Simulation summary

Formula, Symmetry, Functional, Result
CaPd4Zn2Al, R-3m, DFT-r2SCAN, unscreened intraband plasma energy 5.95 eV; smallest principal value of unscreened ħω_p 4.83 eV; lowest-energy plasmon 11.04 eV; localised surface plasmon Q factor (−ε1/ε2) for 633 nm light 0.71; total solar absorptance of an opaque surface 31 %; luminous transmittance T_lum for a 10 nm thin film 39 %
SrCaRuO4, No. 107, DFT-r2SCAN, unscreened intraband plasma energy 2.51 eV; smallest principal value of unscreened ħω_p 0.62 eV; lowest-energy plasmon 1.34 eV; width of the transparent region above the plasmon frequency 0.89 eV; total solar absorptance of an opaque surface 73 %; luminous transmittance T_lum for a 10 nm thin film 82 %
TiPdZn, No. 164, DFT-r2SCAN, unscreened intraband plasma energy 2.78 eV; smallest principal value of unscreened ħω_p 2.70 eV; lowest-energy plasmon 13.51 eV; localised surface plasmon Q factor (−ε1/ε2) for 633 nm light 0.16; total solar absorptance of an opaque surface 41 %; luminous transmittance T_lum for a 10 nm thin film 26 %
V5Ru3, No. 65, DFT-r2SCAN, unscreened intraband plasma energy 4.43 eV; smallest principal value of unscreened ħω_p 4.08 eV; lowest-energy plasmon 10.79 eV; total solar absorptance of an opaque surface 35 %; luminous transmittance T_lum for a 10 nm thin film 11 %; width of the hyperbolic region 0.00 eV
Ba3Ag2Si2, No. 12, DFT-r2SCAN, unscreened intraband plasma energy 2.38 eV; smallest principal value of unscreened ħω_p 1.28 eV; lowest-energy plasmon 9.93 eV; total solar absorptance of an opaque surface 56 %; luminous transmittance T_lum for a 10 nm thin film 36 %; width of the hyperbolic region 0.00 eV
orthorhombic iridium monosilicide, -, DFT-r2SCAN, unscreened intraband plasma energy 3.80 eV; smallest principal value of unscreened ħω_p 1.85 eV; lowest-energy plasmon 23.51 eV; total solar absorptance of an opaque surface 58 %; luminous transmittance T_lum for a 10 nm thin film 39 %; width of the hyperbolic region 0.58 eV
Zr2Cu3AuAl2, P3m1, DFT-r2SCAN, unscreened intraband plasma energy 3.34 eV; smallest principal value of unscreened ħω_p 3.07 eV; lowest-energy plasmon 14.41 eV; total solar absorptance of an opaque surface 50 %; luminous transmittance T_lum for a 10 nm thin film 21 %; width of the hyperbolic region 0.00 eV
Sr2Pd3AgIn4, No. 115, DFT-r2SCAN, unscreened intraband plasma energy 4.85 eV; smallest principal value of unscreened ħω_p 3.95 eV; lowest-energy plasmon 10.19 eV; localised surface plasmon Q factor (−ε1/ε2) for 633 nm light 1.1; total solar absorptance of an opaque surface 29 %; luminous transmittance T_lum for a 10 nm thin film 39 %
La2Al2Ge3, No. 12, DFT-r2SCAN, unscreened intraband plasma energy 2.41 eV; smallest principal value of unscreened ħω_p 2.03 eV; lowest-energy plasmon 14.00 eV; total solar absorptance of an opaque surface 52 %; luminous transmittance T_lum for a 10 nm thin film 25 %; width of the hyperbolic region 0.00 eV
HfInH, No. 187, DFT-r2SCAN, unscreened intraband plasma energy 5.01 eV; smallest principal value of unscreened ħω_p 4.39 eV; lowest-energy plasmon 14.75 eV; interband absorption onset energy 0.38 eV; total solar absorptance of an opaque surface 50 %; luminous transmittance T_lum for a 10 nm thin film 29 %
NiZn2, Cmcm, DFT-r2SCAN, unscreened intraband plasma energy 6.19 eV; smallest principal value of unscreened ħω_p 5.44 eV; lowest-energy plasmon 13.68 eV; localised surface plasmon Q factor (−ε1/ε2) for 633 nm light 0.37; total solar absorptance of an opaque surface 36 %; luminous transmittance T_lum for a 10 nm thin film 34 %
CsRb2HfBr8, P2/m, r²SCAN+rVV10, unscreened intraband plasma energy 1.99 eV; smallest principal value of unscreened ħω_p 0.01 eV; lowest-energy plasmon 1.82 eV; interband absorption onset energy 3.68 eV; width of the transparent region above the plasmon frequency 1.86 eV; total solar absorptance of an opaque surface 77 %
Hf2ZrCoCu2Al3, No. 38, DFT-r2SCAN, unscreened intraband plasma energy 2.85 eV; smallest principal value of unscreened ħω_p 2.44 eV; lowest-energy plasmon 16.40 eV; localised surface plasmon Q factor (−ε1/ε2) for 633 nm light 0.02; total solar absorptance of an opaque surface 45 %; luminous transmittance T_lum for a 10 nm thin film 24 %
SrZn2Al2, No. 139, DFT-r2SCAN, unscreened intraband plasma energy 6.02 eV; smallest principal value of unscreened ħω_p 5.61 eV; lowest-energy plasmon 12.68 eV; total solar absorptance of an opaque surface 38 %; luminous transmittance T_lum for a 10 nm thin film 21 %; width of the hyperbolic region 0.00 eV
RhSe, No. 160, DFT-r2SCAN, unscreened intraband plasma energy 3.25 eV; smallest principal value of unscreened ħω_p 2.44 eV; lowest-energy plasmon 8.67 eV; total solar absorptance of an opaque surface 46 %; luminous transmittance T_lum for a 10 nm thin film 23 %; width of the hyperbolic region 0.00 eV
SrCoAl6, No. 123, DFT-r2SCAN, unscreened intraband plasma energy 4.86 eV; smallest principal value of unscreened ħω_p 3.83 eV; lowest-energy plasmon 14.35 eV; total solar absorptance of an opaque surface 40 %; luminous transmittance T_lum for a 10 nm thin film 21 %; width of the hyperbolic region 0.00 eV
U2N2Se, No. 164, DFT-r2SCAN, unscreened intraband plasma energy 0.96 eV; smallest principal value of unscreened ħω_p 0.18 eV; total solar absorptance of an opaque surface 68 %; luminous transmittance T_lum for a 10 nm thin film 59 %; interband ε2 averaged over 800–2500 nm 11
MgCu4P3, No. 123, DFT-r2SCAN, unscreened intraband plasma energy 3.94 eV; smallest principal value of unscreened ħω_p 3.77 eV; lowest-energy plasmon 18.48 eV; total solar absorptance of an opaque surface 56 %; luminous transmittance T_lum for a 10 nm thin film 35 %; width of the hyperbolic region 0.00 eV
Y2Rh2Sb, Immm, DFT-r2SCAN, unscreened intraband plasma energy 3.67 eV; smallest principal value of unscreened ħω_p 2.53 eV; lowest-energy plasmon 13.39 eV; total solar absorptance of an opaque surface 48 %; luminous transmittance T_lum for a 10 nm thin film 25 %; width of the hyperbolic region 0.11 eV
Ba2RhPdGa6, No. 166, DFT-r2SCAN, unscreened intraband plasma energy 2.49 eV; smallest principal value of unscreened ħω_p 2.28 eV; lowest-energy plasmon 11.69 eV; total solar absorptance of an opaque surface 42 %; luminous transmittance T_lum for a 10 nm thin film 21 %; width of the hyperbolic region 0.00 eV
Sr2CoN, P4/mmm, r²SCAN+rVV10, unscreened intraband plasma energy 1.71 eV; total solar absorptance of an opaque surface 57 %; luminous transmittance T_lum for a 10 nm thin film 37 %; interband ε2 averaged over 800–2500 nm 17
Ca2Ag3GaGe4, No. 115, DFT-r2SCAN, unscreened intraband plasma energy 4.61 eV; smallest principal value of unscreened ħω_p 1.74 eV; lowest-energy plasmon 13.58 eV; total solar absorptance of an opaque surface 42 %; luminous transmittance T_lum for a 10 nm thin film 25 %; width of the hyperbolic region 0.05 eV
La2Ni4PdSi3, P-4m2, DFT-r2SCAN, unscreened intraband plasma energy 4.07 eV; smallest principal value of unscreened ħω_p 2.35 eV; lowest-energy plasmon 14.54 eV; localised surface plasmon Q factor (−ε1/ε2) for 633 nm light 0.24; total solar absorptance of an opaque surface 42 %; luminous transmittance T_lum for a 10 nm thin film 31 %
Mg5Ga2Sn, I4/mcm, DFT-r2SCAN, unscreened intraband plasma energy 4.81 eV; smallest principal value of unscreened ħω_p 4.67 eV; lowest-energy plasmon 12.74 eV; localised surface plasmon Q factor (−ε1/ε2) for 633 nm light 0.36; total solar absorptance of an opaque surface 29 %; luminous transmittance T_lum for a 10 nm thin film 15 %